[DFT-r2SCAN] ThTiO4 (I41/amd): electron density of states mass = 2.0 m_e, effective density of conduction states at 300 K = 6.9e+19 per cm³, distance to the next conduction band = 0.21 eV, hole mass = 1.2 m_e, hole density of states mass = 5.0 m_e, effective density of valence states at 300 K = 2.8e+20 per cm³
[DFT-r2SCAN] Ag2C2O5 (P1): electron density of states mass = 0.63 m_e, effective density of conduction states at 300 K = 1.3e+19 per cm³, distance to the next conduction band = 2.19 eV, hole mass = 3.1 m_e, hole density of states mass = 5.5 m_e, effective density of valence states at 300 K = 3.2e+20 per cm³
[r2SCAN+rVV10] Ca4BiS2 (Cmcm): electron density of states mass = 0.59 m_e, effective density of conduction states at 300 K = 1.1e+19 per cm³, distance to the next conduction band of its spin = 0.13 eV, hole mass = 1.6 m_e, hole density of states mass = 2.5 m_e, effective density of valence states at 300 K = 1e+20 per cm³
[DFT-r2SCAN] CsPO3 (P21/c): electron density of states mass = 0.45 m_e, effective density of conduction states at 300 K = 7.7e+18 per cm³, distance to the next conduction band = 0.92 eV, hole mass = 21 m_e, hole density of states mass = 14 m_e, effective density of valence states at 300 K = 1.3e+21 per cm³
[DFT-r2SCAN] Sr3MgSiN4 (#52): electron density of states mass = 0.41 m_e, effective density of conduction states at 300 K = 6.6e+18 per cm³, distance to the next conduction band = 0.48 eV, hole mass = 2.5 m_e, hole density of states mass = 5.4 m_e, effective density of valence states at 300 K = 3.2e+20 per cm³
[r2SCAN+U] NaTl2CeI6 (#146): electron density of states mass = 21 m_e, effective density of conduction states at 300 K = 2.3e+21 per cm³, distance to the next conduction band of its spin = 0.00 eV, distance to the conduction bottom of the other spin = 0.89 eV, hole density of states mass = 19 m_e, effective density of valence states at 300 K = 2.1e+21 per cm³
[r2SCAN+rVV10] Ba2NpSnS6 (#14): electron density of states mass = 2.6 m_e, effective density of conduction states at 300 K = 1e+20 per cm³, distance to the next conduction band of its spin = 0.00 eV, distance to the conduction bottom of the other spin = 0.27 eV, hole mass = 2.9 m_e, hole density of states mass = 2.5 m_e
[r2SCAN+U+rVV10] Cs3KCr2Br9 (#164): electron density of states mass = 1.2 m_e, effective density of conduction states at 300 K = 3.2e+19 per cm³, distance to the next conduction band of its spin = 0.07 eV, distance to the conduction bottom of the other spin = 2.31 eV, hole mass = 1.3 m_e, hole density of states mass = 1.5 m_e